| Compound | Space group | Case | Theory | Remark | Result |
|---|---|---|---|---|---|
| hydroxylated α-Al2O3(0001) surface with 15.3 bridging OH groups per nm² | - | C atom (in a molecule with no bond to the surface; bonded to H and 2 C; one of 5 alike) of intact adsorbed PhSH, surface coverage 0.73 nm⁻² | r2SCAN+rVV10 | - | carbon–hydrogen bond length 1.08 angstrom; d_min(C–C) 1.39 angstrom; maximum bond distance r_max(C–C) 1.40 angstrom; height relative to the topmost heavy atom of the surface before adsorption 3.1 angstrom |
| iodine adatom on CO-precovered ruthenium (0001) (9.8 × 10¹⁴ CO per cm²) | - | supercell area of 1.02 nm² | optB88-vdW//rev-vdW-DF2 | the same calculation in rev-vdW-DF2 missed its lab check on clean surfaces | Ead (negative = bound) -2.86 eV; adsorption energy difference from the bare surface (positive if weaker) 0.75 eV |
| ordered Sc0.125Al0.875N | Cm, monoclinic | Ca atom occupying a Sc lattice site (CaSc), chemically ordered alloy | DD-RSH-CAM | a lower state may be missing; a further charge may be stable; this method missed its lab check | upper limit of the stable charge-state range 2 e; minimum stable charge q_min -1 e |
| CHOH on Rh(111) in the presence of preadsorbed acac (1.9 ligands/nm²) | - | 1.57 nm² cell, acac: acetylacetonate | rev-vdW-DF2 | - | net atoms-in-molecules (AIM) charge of the adsorbate -0.14 e; adsorption-induced work function shift Δφ -0.08 eV; highest adsorbate normal-mode frequency (harmonic approximation) 2897 cm-1 |
| MgO | Fm-3m | Li on Mg's site next to N on O's site, charge +3, spin 1/2, about Cs symmetry, nucleus: Mg with 5 O at 1.95 to 2.14 Å and 1 N at 2.34 Å, 2.34 Å from the atom with the most spin, mean of 2 alike | r2SCAN on HSE06 geometries | - | ²⁵Mg quadrupolar coupling constant CQ 6.92 MHz; N↑ − N↓ in the atom's Voronoi cell 0.005 electrons |
| ordered Hf0.5Zr0.5O2 | Pc, monoclinic | Y–W defect pair (YHf–WHf), polar orthorhombic phase, Hf and Zr in alternate (001) planes, charge -1, spin 1, about C1 symmetry, nucleus: O with 1 W at 2.10 Å, 2 Zr at 2.17 to 2.25 Å and 1 Hf at 2.23 Å, 2.1 Å from the atom with the most spin | HSE06 | - | ¹⁷O hyperfine coupling (Axx + Ayy + Azz)/3 1.35 MHz; axial component of the ¹⁷O hyperfine tensor, (A∥ − A_iso)/2 1.97 MHz; ¹⁷O nuclear quadrupole coupling e²Qq/h 1.55 MHz; asymmetry parameter of the electric-field-gradient (EFG) tensor 0.85; N↑ − N↓ in the atom's Voronoi cell 0.060 electrons; p contribution to the site's PAW-sphere spin magnetisation 0.013 electrons |
| Co diffusion along the coherent interface of Cu(111) with two sheets of h-BN | - | matched at 1:1 surface cells, rotated by 0°, BN strained by 0.7% and 0.7% | rev-vdW-DF2 | the same calculation in r2SCAN missed its lab check; an idealized interface | Em(Co_Cu–V_Cu) along [-101] 0.89 eV; Em(Co_Cu–V_Cu) along [1-21] 0.89 eV; Co interstitial/interstitialcy migration energy, [-101] direction 0.45 eV; Co interstitial/interstitialcy migration energy, [1-21] direction 0.45 eV |
| wurtzite AlN with In on 16.7% of the cation sites and La on 16.7% of the cation sites | - | stress-free, one quasi-random Al32In8La8N48 cell, uniform polarization reversal through the layered hexagonal structure | LDA | not checked against measurements | energy barrier for polarization reversal 294.9 meV per formula unit; relative energy of the reversed state (initial state = 0, dopants not redistributed) 0.2 meV per formula unit; spontaneous polarization Ps (half the switched charge along c) 118.9 μC/cm² |
| gas-phase dissociative electron attachment e⁻ + ZrCl3(dmae) → ZrCl2(dmae) + Cl⁻ | - | dmae: 2-dimethylaminoethoxo | PBE0-D3(BJ)//ωB97X-D3(BJ) | not checked against measurements | thermochemical onset at 0 K 1.37 eV |
| SnO2 (amorphous) | - | one N2 molecule, at one cell's bottleneck, in a ring of 6 Sn and 6 O atoms, centred 1.28 Å from the nearest atom of the undisturbed glass, closest contact N to O 2.17 Å | r2SCAN+rVV10 | not checked against measurements; a learned potential made the glass; bonds of the glass change; for the intact gas, which may also react with the glass; a lower path may be missing | permeation activation energy EP (maximum along the most favorable pathway through the glass, measured from the free gas) 4.81 eV; migration energy Em (deepest site to the peak of the lowest-barrier path across the glass) 2.84 eV; ZPVE contribution to the permeation energy barrier 0.08 eV |
| a-InGaZnO (In:Ga:Zn = 3:2:1) | - | H atom (of a hydroxyl; nearest O at 1.021 and 1.60 Å; its O has Ga at 2.05 Å (which has 5 O), In at 2.25 Å (3 O), In at 2.28 Å (6 O)) at interstitial H (charge -1; as a hydroxyl; nearest metals Ga at 2.3 Å, Ga at 2.5 Å, In at 2.6 Å, In at 3.1 Å and In at 3.2 Å) | r²SCAN | such values missed their lab check, which had only other elements; a learned potential made the glass; metals trap two of the electrons, and in HSE06 such forms are almost never as stable as charge +1; includes a lasting rearrangement of the glass | nuclear quadrupole coupling constant C_Q of ²H 0.158 MHz; EFG tensor asymmetry 0.09 |
| post-abstraction complex for Al(CH3)2Cl + O → Al(CH2)(CH3)Cl + OH (gas phase) | - | S = 1 | r2SCAN-D4//ωB97X-D3(BJ) | not checked against measurements | enthalpy minus the summed enthalpies of the isolated reactants, all at 298 K -264.3 kJ/mol |
| ordered In0.25Al0.75As | P-43m, cubic | Ni atom occupying an Al lattice site (NiAl), chemically ordered alloy | r²SCAN | - | closest nickel–arsenic distance, charge state 0 2.37 angstrom; Ni off-site displacement, q = 0 0.01 angstrom; closest nickel–arsenic distance, charge state -1 2.37 angstrom; Ni off-site displacement, q = -1 0.12 angstrom; closest nickel–arsenic distance, charge state -2 2.35 angstrom; Ni off-site displacement, q = -2 0.01 angstrom |
| Ti2AlN | P6_3/mmc, hexagonal | Os atom occupying a N lattice site (OsN) | PBEsol on r2SCAN geometries | not checked against measurements | E_sol(Os) vs. bulk Os and N2 8.93 eV |
| one Sr atom on free-standing monolayer 1H-NbS2 with two S vacancies, one in each face and as close as they can be | - | where it lands | rev-vdW-DF2 | - | Bader charge of Sr 1.47 e; Hirshfeld magnetic moment of Sr 0.00 μB; net spin moment 0.0 μB; shortest Sr-S distance 2.93 angstrom; shortest Sr-Nb distance 3.38 angstrom |
| the reaction MoH2Cp2* → MoH2(cyclo[CCHCHCHCH])(Cp)* + H* on Si-terminated tetragonal MoSi2(112) precovered with 6.1 Cl per nm² | - | 1.65 nm² cell | harmonic transition-state theory on rev-vdW-DF2 | this method missed its lab check on clean surfaces' barriers; the surface itself rearranges; includes a transfer of charge that depends on the cell, and is probably overstated; the layer rearranges into a higher form than its reference, and a lower one may exist; the search may have missed a lower arrangement of the layer; may include a further rebuilding of the surface; may be too fast, as any rise to the separated fragments isn't counted | decadic logarithm of the forward rate coefficient in s⁻¹ at 200 °C -5.5; decadic logarithm of the forward rate coefficient in s⁻¹ at 300 °C -2.4; decadic logarithm of the forward rate coefficient in s⁻¹ at 400 °C -0.2 |
| MoO2Br2* → MoOBr2* + O* on Mo(321) already carrying 16.2 × 10¹⁴ B adatoms/cm² | - | supercell area of 1.11 nm² | optB88-vdW//rev-vdW-DF2 | the same calculation in rev-vdW-DF2 missed its lab check on clean surfaces' barriers; it may split as it lands; the barrier may be too high, as the path starts above the reactants' lowest state; the surface itself rearranges; the layer rearranges into a higher form than its reference, and a lower one may exist; the search may have missed a lower arrangement of the layer; a lower path, on which other bonds change too, may exist; further bonds break past the saddle | forward barrier Ea,fwd, referenced to the adsorbed reactant 0.98 eV |
| monoclinic ZrO2 | P21/c | La on Zr's site next to Nb on Zr's site, charge -1, spin 1/2, about C1 symmetry, nucleus: Zr with 7 O at 2.06 to 2.27 Å, 3.4 Å from the atom with the most spin | r2SCAN on HSE06 geometries | - | N↑ − N↓ in the atom's Voronoi cell 0.011 electrons |
| bare m-HfO2(-111) surface | - | F atom (in C2F3O2; bonded to C; one of 3 alike) of reacted CF3COOH (split into C2F3O2 (on Hf) and H (on O)), surface coverage 0.76 nm⁻² | HSE06 ΔSCF on r2SCAN+rVV10 geometries | its lab check passed, but had no case like this; other products may be lower | EB(F 1s) (adsorbate-free surface E_vac = 0, calibrated to one experimental line) 693.27 eV |
| zinc blende AlN with Be on 12.5% of the cation sites and Ge on 12.5% of the cation sites | - | stress-free, one quasi-random Al36Be6Ge6N48 cell | r2SCAN+rVV10 | - | average effective coordination number of N 4.0; mean bond distance of N to its bonded neighbours 1.873 angstrom |
| molybdenum mononitride | Pnma, orthorhombic | P at an interstitial site (P_i), kick-out configuration with P on the N site, in equilibrium with 1 bar PH3 and 1 bar H2, provided no compound precipitates | r2SCAN+rVV10 on rescaled r2SCAN geometries | not checked against measurements; the defect's cell may have distorted, which slightly raises its energy; the small cell strains the interstitial, raising its energy | log10 of the equilibrium concentration of dissolved P in atoms per host atom at 100 °C -59.6; log10 of the equilibrium concentration of dissolved P in atoms per host atom at 400 °C -32.8; log10 of the equilibrium concentration of dissolved P in atoms per host atom at 800 °C -20.2 |
| titanium nitride | Fm-3m, cubic | ordered alloy with B substituting for 1 of 8 N atoms, neutral Ti8N7B cell of symmetry Fm-3m, in tension along [100], other stresses relaxed | PBEsol | not checked against measurements; earlier instabilities weren't tested; the pure host has one before its peak | ideal tensile strength (first maximum of the true stress) 32.8 GPa; engineering strain corresponding to the ideal tensile strength 15 % |
| SiHCl3 + CH3CH2OH → SiHCl2OCH2CH3 + HCl protolysis transition state in the gas phase | - | along the singlet reaction coordinate | ωB97X-D3(BJ) | - | breaking Si–Cl bond length 2.59 angstrom; MBO of the breaking Si–Cl bond 0.50; breaking H–O bond length 1.08 angstrom; MBO of the breaking H–O bond 0.62; Si-O distance (forming bond) 1.75 angstrom; BO_Mayer(Si–O) of the forming bond 0.84 |
| SrZrO3 (perovskite, 8 f.u.) with 1 Bi-for-Sr and 1 Na-for-Sr substitutions | - | minimum-energy configuration among those sampled, fully optimized, P1 symmetry, a ≤ b ≤ c in pseudocubic notation | PBEsol | not checked against measurements; functionals give different space groups; the cell is polar, so this may be a frozen ferroelectric's response; includes local shifts around the defects | ionic polarisation (point-charge model, formal valences) 8.4 μC/cm² |
| OH-terminated α-cristobalite SiO2(101) with 4.9 single Si-OH groups per nm² | - | band of the bend of OH bonded to Hf and Si (one mode per cell) at the reacting site after the step O-H* + Hf(NEt2)4 → O-Hf(NEt2)3* + HNEt2, 1.6 nm² surface cell | r2SCAN+rVV10 | not checked against measurements; the product may have lower forms | infrared intensity per cell for polarization perpendicular to the surface 20 km/mol |
| reaction SiHC(CH3)(NCH3)2* → Me-amd* + SiH* on Ni/Si-terminated NiSi(010) (axes b < a < c) | - | Me-amd: N,N'-dimethylacetamidinate | optB88-vdW//rev-vdW-DF2 | the same calculation in rev-vdW-DF2 missed its lab check | forward barrier Ea,fwd, referenced to the adsorbed reactant 0.33 eV |
| bare Pd(111) | - | C atom (in C6H14NSi; bonded to H, N and 2 C; one of 2 alike) of reacted SiH3(NiPr2) (split into C6H14NSi (on Pd) and 3 × H (on Pd)), coverage 0.95 per nm² | r2SCAN on r2SCAN+rVV10 geometries | other products may be lower | ground-state Bader charge of C 0.38 e; max–min spread in initial-state C 1s chemical shifts among like atoms 0.08 eV |
| gallium nitride | P6_3mc, hexagonal | lattice N atom given an initial recoil energy, hexagonal wurtzite lattice, struck atom bound to 4 gallium atoms, cell of 192 atoms at 0 K, knocked in the [0.19 0.81 -1 0.17] direction, 14° from heading straight for a bonded atom, initial line of flight missing the gallium atom 1.9 Å ahead by 0.5 Å | r2SCAN molecular dynamics | not checked against measurements; from the kinematics of one head-on collision with a free atom | minimum hydrogen ion kinetic energy to reach the recoil threshold for any stable defect 78.6 eV; minimum helium ion kinetic energy to reach the recoil threshold for any stable defect 28.5 eV; minimum boron ion kinetic energy to reach the recoil threshold for any stable defect 20.0 eV; minimum fluorine ion kinetic energy to reach the recoil threshold for any stable defect 20.2 eV; minimum argon ion kinetic energy to reach the recoil threshold for any stable defect 25.6 eV; minimum arsenic ion kinetic energy to reach the recoil threshold for any stable defect 37.1 eV |
| Ge(100)-(2×1), with one SH and one H on each dimer, and every SH on the same side of the row | - | loss peak (mostly the Ge-H stretch of GeH bonded to three Ge) in the infrared difference spectrum (after less before, reacting groups only, field normal to the surface, 20 cm-1 line width) of the step S-H* + MoO2Cl2 → S-MoO2Cl* + HCl, 1.3 nm² cell | r2SCAN+rVV10 | not checked against measurements; the product may have lower forms | IR intensity loss per cell (equivalent single line of the same peak height) 14 km/mol |
| interstitial oxygen near the 4H-SiC(11-20)/SiO2 interface | - | 0.6 Å deep in the amorphous SiO2 measured from interface #1, number of Si bonds 2 for charge +2 e and 2 for charge -2 e | TASK | one site in one model; a metastable level in HSE06; the defect moves or rebonds away from this site; the same calculation in HSE06 missed its lab check | +2/+1 trap level above the valence band edge of 4H-SiC 0.98 eV; +1/0 trap level above the valence band edge of 4H-SiC 0.39 eV |
| B substituting for Si at the Σ3 (112)[1-10] symmetric tilt grain boundary in diamond-cubic Si | - | charge 0, GB area of 1.45 nm² per solute atom | r²SCAN | not checked against measurements; its zero is rough, as the thin grains aren't like the bulk; a carrier is delocalized, so it depends on the cell's size | impurity segregation energy from substitutional solution in bulk silicon, energetically most favourable site (negative if bound) -0.21 eV |
| PtAl2 | Fm-3m | - | r²SCAN | - | compression modulus 141 GPa |